Calculations on a substitutional C impurity at the La site (CLa) in amorphous La$_{40}$O$_{60}$ (at.%) with HSE06 (remark: this method missed its lab check; a learned potential made the glass; only 2 of 6 sites gave a value) yield a trap level σ over sites (vertical transition 0 → -1, energies from E$_{v}$) of 0.69 eV. Calculations on a substitutional Ru impurity at the Si site (RuSi) in amorphous N$_{57.14}$Si$_{42.86}$ with HSE06 (remark: this method missed its lab check in oxides; a learned potential made the glass) yield a trap level σ over sites (vertical transition +1 → 0, energies from E$_{v}$) of 0.52 eV, a trap level σ over sites (vertical transition 0 → +1, energies from E$_{v}$) of 0.07 eV, a trap level σ over sites (vertical transition 0 → -1, energies from E$_{v}$) of 0.30 eV, a trap level σ over sites (vertical transition -1 → 0, energies from E$_{v}$) of 0.45 eV and a trap level σ over sites (vertical transition -1 → -2, energies from E$_{v}$) of 0.50 eV. Calculations on a substitutional W impurity at the Ge site (WGe) in amorphous Ge$_{33.33}$O$_{66.67}$ (at.%) with HSE06 (remark: this method missed its lab check; a learned potential made the glass; often inside a band) yield a trap level σ over sites (vertical transition +1 → 0, energies from E$_{v}$) of 0.15 eV. Calculations on O vacancy in amorphous Y2O3 with HSE06 (remark: this method missed its lab check; a learned potential made the glass) yield a trap level σ over sites (vertical transition -1 → 0, energies from E$_{v}$) of 0.39 eV. With HSE06, we obtain for Ag in an interstitial position (Ag$_{i}$) in amorphous Hf$_{16.67}$Si$_{16.67}$O$_{66.67}$ (at.%) (remark: this method missed its lab check; a learned potential made the glass; only 2 of 6 sites gave a value) a trap level σ over sites (vertical transition +1 → +2, energies from E$_{v}$) of 0.16 eV. With HSE06, we obtain for a N monovacancy (VN) in amorphous Si$_{40}$N$_{40}$O$_{20}$ (at.%) (remark: this method missed its lab check in oxides; a learned potential made the glass) a trap level σ over sites (vertical transition 0 → +1, energies from E$_{v}$) of 0.53 eV. With HSE06, we obtain for a substitutional Pd impurity at the Hf site (PdHf) in amorphous Hf$_{33.33}$O$_{66.67}$ (at.%) (remark: this method missed its lab check; a learned potential made the glass) a trap level σ over sites (vertical transition -3 → -2, energies from E$_{v}$) of 0.52 eV and a trap level σ over sites (vertical transition -4 → -3, energies from E$_{v}$) of 0.40 eV. Calculations on Co in an interstitial position (Co$_{i}$) in amorphous Zr$_{18.18}$Al$_{18.18}$O$_{63.64}$ (at.%) with HSE06 (remark: this method missed its lab check; a learned potential made the glass; only 3 of 6 sites gave a value) yield a trap level σ over sites (vertical transition +4 → +3, energies from E$_{v}$) of 0.14 eV.